- entrance-channel complex of the gas-phase Hf(C2H5)2F2 + Zn(C2H5)2 → Hf(C2H5)3F + Zn(C2H5)F exchange reaction, singlet: ωB97X-D3(BJ) r(Zn–F) for the bond made in the reaction 2.43 Å, bond order (Mayer) of the Zn–F bond formed on going from reactants to products 0.11